FeOCl (space group Pmmn) by r2SCAN+U => density 3.46 g/cm3 [measured: density 3.606 g/cm³ (single crystal, X-ray density)]
BiPbBa$_3$Cs (space group Pmc2$_1$) by r2SCAN+rVV10 => density 5.77 g/cm3, ΔE vs. competing phases 33 meV atom⁻¹, crystal binding energy relative to isolated atoms 2.99 eV atom⁻¹
BaLiBr$_3$ (space group Cmcm) by r2SCAN => density 4.36 g/cm3, ΔE vs. competing phases 24 meV atom⁻¹, crystal binding energy relative to isolated atoms 3.72 eV atom⁻¹
Nb$_2$LaKO$_7$ (space group Amm2) by r2SCAN => density 4.73 g/cm3, ΔE vs. competing phases 46 meV atom⁻¹, crystal binding energy relative to isolated atoms 6.50 eV atom⁻¹
CdSr$_2$As$_2$ (space group Cmc2$_1$) by r2SCAN+rVV10 => density 5.10 g/cm3, ΔE vs. competing phases -73 meV atom⁻¹, crystal binding energy relative to isolated atoms 3.42 eV atom⁻¹
HfCrRbF$_7$ (space group Amm2) by r2SCAN+U => density 4.88 g/cm3, ΔE vs. competing phases 51 meV atom⁻¹
SnPt$_2$Y (space group P6$_3$/mmc) by r2SCAN => density 12.30 g/cm3, ΔE vs. competing phases -30 meV atom⁻¹, crystal binding energy relative to isolated atoms 5.75 eV atom⁻¹, density of states at the Fermi energy 0.44 per eV per atom
ZrH$_3$ (space group Pm$\bar{3}$n) by r2SCAN => density 5.48 g/cm3, ΔE vs. competing phases 72 meV atom⁻¹, crystal binding energy relative to isolated atoms 3.58 eV atom⁻¹, density of states at the Fermi energy 0.21 per eV per atom
Ag3Au2In5Se10 (space group Cm) by r2SCAN+rVV10 => density 6.37 g/cm3, ΔE vs. competing phases 52 meV atom⁻¹, crystal binding energy relative to isolated atoms 3.30 eV atom⁻¹
Mn3Mo3O8 (space group R3m) by r2SCAN => density 6.01 g/cm3, ΔE vs. competing phases 17 meV atom⁻¹, crystal binding energy relative to isolated atoms 5.49 eV atom⁻¹
PdK$_2$P$_2$ (space group Cmcm) by r2SCAN+rVV10 => density 3.18 g/cm3, ΔE vs. competing phases -64 meV atom⁻¹, crystal binding energy relative to isolated atoms 3.30 eV atom⁻¹ [measured: density 3.142 g/cm³ (K2PdAs2 type, X-ray)]
Pb$_4$SrTe$_5$ (space group I4/mmm) by r2SCAN+rVV10 => density 7.41 g/cm3, ΔE vs. competing phases 7 meV atom⁻¹, crystal binding energy relative to isolated atoms 3.48 eV atom⁻¹